Calculated properties

1. CuTiSb (112̄0) (P6₃/mmc), 9.0 Å thick layer: GGA-PBEsol near-Fermi-level density of states (DOS, window half-width ≈ 0.2 eV) 1.073 states/eV per atom
2. HfSeTe (P3m1), 2D slab, thickness of 3 layers: vdW-DF-C09 near-Fermi-level density of states (DOS, window half-width ≈ 0.2 eV) 0.202 states/eV per atom